an O vacancy with added 2 H near the interface of amorphous SiO2 on amorphous InGaZnO4 (model 2), 5.7 Å into the amorphous SiO2 from interface 1 by HSE06 (remark: one site in one model; a metastable level; the passivant doesn't stay bonded at the defect; this method missed its lab check) => Fermi level above the amorphous InGaZnO4 VBM at which charge states +2 and 0 have equal formation energy 1.30 eV
O interstitial near the amorphous Al2O3/amorphous InGaZnO4 interface, 5.3 Å into the amorphous InGaZnO4 from interface 2, bonded to 1 Ga + 1 O + 1 Zn at charge +2, bonded to 1 Ga + 2 In at charge -2 by r2SCAN (remark: one site in one model; one charge is only metastable; the glass itself may hold the carrier; the defect moves or rebonds away from this site; its depth differs with its charge; the same calculation in HSE06 missed its lab check) => Fermi level above the amorphous InGaZnO4 VBM at which charge states +2 and +1 have equal formation energy -0.08 eV